Within hybrid DFT (HSE06), rhombohedral FeVO3 (space group R3c) is found to have a mean altermagnetic splitting in HSE06 of 0.048 eV.
orthorhombic In2VO5 (space group Pna21) was studied in a test of r2SCAN+U's magnetic order (no splitting calculated) (remark: not an altermagnet, but too close in energy to one to be ranked), where its mean altermagnetic splitting in HSE06 equals 0.000 eV.
Within a test of r2SCAN's magnetic order (no splitting calculated), orthorhombic Fe2SiO4 (space group Fddd) (remark: not an altermagnet) is found to have a mean altermagnetic splitting in HSE06 of 0.000 eV.
Within a test of r2SCAN+U's magnetic order (no splitting calculated), tetragonal CeFeInCl6 (space group P42nm) (remark: not an altermagnet, but too close in energy to one to be ranked) is found to have a mean altermagnetic splitting in HSE06 of 0.000 eV.
monoclinic MnCrTh2S6 (space group P21/c) was studied in a study of an altermagnet's splitting in HSE06 (with r2SCAN's k-mesh correction) (remark: from a coarse k-mesh), where its mean altermagnetic splitting in HSE06 equals 0.059 eV.
Within hybrid DFT (HSE06), orthorhombic Ni2V2O7 (space group Fdd2) is found to have a mean altermagnetic splitting in HSE06 of 0.050 eV.
Ba2Sr2MnFeTaWO12 (space group P-4) was studied in a test of r2SCAN's magnetic order (no splitting calculated) (remark: not an altermagnet), where its mean altermagnetic splitting in HSE06 equals 0.000 eV.
Within hybrid DFT (HSE06), GeTcO4 (space group I41md) is found to have a mean altermagnetic splitting in HSE06 of 0.175 eV.
Within hybrid DFT (HSE06), rhombohedral NiTiO3 (space group R3c) is found to have a mean altermagnetic splitting in HSE06 of 0.034 eV.
Within a test of r2SCAN+U's magnetic order (no splitting calculated), rhombohedral InVO3 (space group R3c) (remark: not an altermagnet) is found to have a mean altermagnetic splitting in HSE06 of 0.000 eV.
tetragonal V2NF3 (space group P4/mmm) was studied in a test of r2SCAN+U's magnetic order (no splitting calculated) (remark: not an altermagnet), where its mean altermagnetic splitting in HSE06 equals 0.000 eV.
tetragonal V2SbO6 (space group P42/mnm) was studied in hybrid DFT (HSE06), where its mean altermagnetic splitting in HSE06 equals 0.019 eV.
Within a test of r2SCAN's magnetic order (no splitting calculated), tetragonal Ba2Sm2Fe4O11 (space group P4/mmm) is found to have a mean altermagnetic splitting in HSE06 of 0.000 eV.
orthorhombic Mo2O5 (space group Pnna) was studied in a test of r2SCAN+U's magnetic order (no splitting calculated) (remark: not an altermagnet), where its mean altermagnetic splitting in HSE06 equals 0.000 eV.
tetragonal MoOBr2 (space group P42/mcm) was studied in a test of r2SCAN+U+rVV10's magnetic order (no splitting calculated), where its mean altermagnetic splitting in HSE06 equals 0.000 eV.
rutile MnF2 was studied in a study of an altermagnet's splitting in HSE06 (with r2SCAN+U's k-mesh correction) (remark: from a coarse k-mesh), where its mean altermagnetic splitting in HSE06 equals 0.058 eV.
tetragonal AlV2O4 (space group P4122) was studied in a test of r2SCAN+U's magnetic order (no splitting calculated) (remark: not an altermagnet), where its mean altermagnetic splitting in HSE06 equals 0.000 eV.
Mn2Al4Si5O18 (space group Cccm) was studied in a test of r2SCAN+U's magnetic order (no splitting calculated), where its mean altermagnetic splitting in HSE06 equals 0.000 eV.
Within hybrid DFT (HSE06), K4AgCuSiF12 (space group I41md) is found to have a mean altermagnetic splitting in HSE06 of 0.161 eV.
Within a test of r2SCAN+U's magnetic order (no splitting calculated), BaCuB2O5 (space group C2) (remark: not an altermagnet) is found to have a mean altermagnetic splitting in HSE06 of 0.000 eV.
Ni2O3 (space group R-3c) was studied in a test of r2SCAN+U's magnetic order (no splitting calculated) (remark: not an altermagnet), where its mean altermagnetic splitting in HSE06 equals 0.000 eV.
Within a test of r2SCAN+rVV10's magnetic order (no splitting calculated), Cs7KTl4Mn4Br12Cl12 (space group C2) (remark: not an altermagnet) is found to have a mean altermagnetic splitting in HSE06 of 0.000 eV.
Within hybrid DFT (HSE06), tetragonal Ge2MoO6 (space group I41md) is found to have a mean altermagnetic splitting in HSE06 of 0.036 eV.
alpha-FeF3 was studied in hybrid DFT (HSE06), where its mean altermagnetic splitting in HSE06 equals 0.011 eV.